DFT results

trigonal GaAlAsSb in P3m1 by SevenNet-0 (machine-learned potential) → volume 27 Å³/atom